With r2SCAN, we obtain for Zn substituting for Pd (ZnPd) in PdCu5 in Cmmm (x_Zn = 16.7%) a lattice constant a of 3.649 Å, a lattice constant b of 10.82 Å, a lattice constant c of 3.653 Å, a mean distance from the doped site to its 12 nearest neighbours of 2.567 Å and a change in volume per atom of -0.443 %. Calculations on Ba substituting for K (BaK) in K2H6SnO6 in R-3 (1-in-8 replacement) with r2SCAN yield a lattice constant a of 6.551 Å, a mean distance from the doped site to its 12 nearest neighbours of 2.851 Å and a change in volume per atom of 2.352 %. Calculations on Ru substituting for Fe (RuFe) (site 3 of 3) in Fe3Co3Ni4 in P3m1 (x_Ru = 11.1%) with PBEsol yield a lattice constant a of 2.469 Å, a lattice constant c of 20.24 Å, a mean distance from the doped site to its 12 nearest neighbours of 2.490 Å and a change in volume per atom of 0.872 %. Calculations on V3Mo4 in R-3 with r2SCAN yield a lattice constant a of 11.52 Å and a lattice constant c of 5.304 Å. Calculations on Pb substituting for Sn (PbSn) in Cu2CdSnS2Se2 in C2 (1-in-4 replacement) with r2SCAN yield a lattice constant a of 12.58 Å, a lattice constant b of 5.726 Å, a lattice constant c of 5.737 Å, a mean distance from the doped site to its 4 nearest neighbours of 2.645 Å and a change in volume per atom of 1.057 %. Calculations on Hf substituting for Ta (Hf_Ta) in TaV2Si6 in C222 (1-in-4 replacement) with r2SCAN yield a lattice constant a of 4.666 Å, a lattice constant b of 8.005 Å, a lattice constant c of 6.420 Å, a mean distance from the doped site to its 10 nearest neighbours of 2.666 Å and a change in volume per atom of 0.880 %. With r2SCAN, we obtain for ordered Hf0.5Ti0.5N in I4_1/amd a lattice constant a of 4.399 Å, a lattice constant c of 8.786 Å, a density of 9.936 g/cm³, a mean distance to the nearest neighbour of 2.191 Å and a shortest distance between two atoms of 2.189 Å. Calculations on Ti2AlC in R3m with r2SCAN yield a lattice constant a of 3.049 Å and a lattice constant c of 20.67 Å. With PBEsol, we obtain for Ti2TaMoAl8 in Pmm2 a lattice constant a of 3.895 Å, a lattice constant b of 3.926 Å and a lattice constant c of 12.11 Å. Calculations on Cu substituting for Zn (CuZn) in Hf3Pd3Zn2 in P6_3/mcm (1-in-8 replacement) with r2SCAN yield a lattice constant a of 7.840 Å, a lattice constant c of 5.175 Å, a mean distance from the doped site to its 8 nearest neighbours of 2.682 Å and a change in volume per atom of -0.228 %. Calculations on GaB2P3 in P3m1 with r2SCAN yield a lattice constant a of 3.412 Å and a lattice constant c of 17.05 Å. With r²SCAN+rVV10, we obtain for ordered Sn0.5Ge0.5S0.5Se0.5 in P2_1/m a lattice constant a of 4.444 Å, a lattice constant b of 3.898 Å, a lattice constant c of 11.21 Å, a density of 5.171 g/cm³, a mean distance to the nearest neighbour of 2.522 Å and a β of the conventional cell of 90.66 °. Calculations on Hf substituting for Y (HfY) in YSc2 in P-3m1 (1-in-9 replacement) with r2SCAN yield a lattice constant a of 3.384 Å, a lattice constant c of 8.202 Å, a mean distance from the doped site to its 12 nearest neighbours of 3.322 Å and a change in volume per atom of -1.588 %. Calculations on In substituting for Sn (InSn) (site 3 of 4) in ordered Sn0.5Ge0.5Te in Cm (1-in-12 replacement) with r2SCAN yield a lattice constant a of 7.886 Å, a lattice constant b of 4.315 Å, a lattice constant c of 28.54 Å, a mean distance from the doped site to its 6 nearest neighbours of 3.179 Å and a change in volume per atom of -0.685 %. With r2SCAN, we obtain for Pb substituting for Al (PbAl) (site 3 of 4) in TiCo2Ni3Al4 in P4mm (1-in-16 replacement) a lattice constant a of 2.850 Å, a lattice constant c of 14.93 Å, a mean distance from the doped site to its 8 nearest neighbours of 2.628 Å and a change in volume per atom of 2.363 %. With r2SCAN, we obtain for Zn substituting for Ga (ZnGa) in ordered Ga0.5Al0.5As in P-3m1 (1-in-9 replacement) a lattice constant a of 3.781 Å, a lattice constant c of 6.021 Å, a mean distance from the doped site to its 6 nearest neighbours of 2.676 Å and a change in volume per atom of -0.206 %.